Computed values

When a crystal of ZnTe grown at anion share 0.95 and a temperature of 1000 °C, with lithium doping of 10^18.3 per cm³ is calculated with HSE (33% exact exchange) defect energies with mass action (remark: in holes, at the solubility limit), the log10 of the doping limit in cm⁻³ is 19.64. We ran our DFT code (r²SCAN) on SnSe, doped with 10^19.63 cm⁻³ Na, grown at 700 °C with anion share 1 (remark: in holes, at the solubility limit) and found that its log10 of the doping limit in cm⁻³ is 20.68. We ran HSE06 defect energies with mass action on a crystal of WS<sub>2</sub> grown at anion share 0.6 and a temperature of 1100 °C, with tantalum doping of 10^20.7 per cm³ (remark: in holes, at the solubility limit) and found that its log10 of the doping limit in cm⁻³ is 20.75. We ran VASP (PBEsol with hybrid band edges) on aluminum-doped 4H-SiC with a doping concentration of 10^20.2 cm⁻³, grown at 1800 °C, an anion share of 0.8 and a hydrogen pressure of 10^0 bar (remark: hydrogen from H2 or its compound with the anion, whichever gives it the lower chemical potential; in holes, at the solubility limit) and found that its log10 of the doping limit in cm⁻³ is 17.24. When Ge, doped with 10^20.35 cm⁻³ Ga, grown at 550 °C is calculated with HSE (25% exact exchange in Si, 33% in Ge) defect energies in mass action (remark: in holes, at the solubility limit), the log10 of the doping limit in cm⁻³ is 20.40.